Formula	Theory	Remark	lg(k$_{rev}$/s⁻¹) at 300 °C, site-normalised, unit coverages
reaction Ru(EtCp)* → Ru(cyclo[C(CHCH3)CHCHCHCH])* + H* on Ru(0001)	harmonic transition-state theory on rev-vdW-DF2	this method missed its lab check on barriers; an adsorbate's ring lies on the surface, and has nearly left its metal	5.7